Simulation summary

crystal & symmetry & system & method & remark & heat of formation [eV atom⁻¹] \\
\hline
monoclinic Ta2TiSe4 & No. 12 & - & HSE06 & doubtful: it includes the strain energy of another functional's geometry & -1.06 \\
tetragonal Y2MgSe3 & No. 139 & - & r²SCAN & - & -1.81 \\
Fr5BrClI3 & Cm & - & HSE06 & - & -1.77 \\
tetragonal Ta4ZrC5 & No. 139 & - & optPBE-vdW & doubtful: it includes the strain energy of another functional's geometry & -0.74 \\
orthorhombic AlInO3 & No. 62 & - & HSE06 & - & -2.33 \\
hexagonal SnGaFeZr6 & No. 174 & - & GAM & - & -0.32 \\
tetragonal CuAgSr2O4 & No. 123 & - & SevenNet-0 (machine-learned potential) & - & -1.64 \\
rhombohedral ZnSrC2O6 & No. 148 & - & MACE-MPA-0 (machine-learned potential) & - & -2.01 \\
rhombohedral Al4AuPd3Ca4Ge4 & No. 160 & - & r²SCAN & - & -0.63 \\
orthorhombic SnTiCd2Cu4Se4Te4 & No. 38 & - & r²SCAN & - & -0.44 \\
monoclinic Ta2PdTe6 & No. 12 & two-dimensional (2D) nanosheet, 1 layer & rVV10 & - & -0.14 \\
InSnBi & I4mm & - & SOGGA & doubtful: it includes the strain energy of another functional's geometry & 0.00 \\
Zr4WGe3 & I4/mcm & - & PBEsol & - & -0.74 \\
monoclinic CrMoAs4 & No. 8 & - & rMS-RPBEl & doubtful: it includes the strain energy of another functional's geometry & -0.19 \\
monoclinic SnHgAg2S3Te & No. 8 & - & r²SCAN & - & -0.28 \\
monoclinic Pt2AsN3 & No. 4 & - & PET-OMAD-S (machine-learned potential) & - & 0.33 \\